optB88-vdW//rev-vdW-DF2 gives the reaction CH2CHCCH* → CH2CHCC* + H* on Al-terminated Ni2Al3(10-11) (remark: not checked against measurements) a ΔE of reaction with adsorbates at infinite separation of 0.36 eV. optB86b-vdW on r2SCAN geometries predicts that Mg diffusing by the vacancy mechanism in ZrB2 (space group P6/mmm) (substitutional on the Zr site, paired with V_Zr) (remark: not checked against measurements; activation energies built on it missed their lab check) has an in-plane migration barrier, (001) plane of 5.22 eV, an upper bound on the 3D migration barrier of 8.29 eV and a peak energy of the highest impurity–vacancy exchange step, measured from the most strongly bound impurity–vacancy pair of 2.18 eV.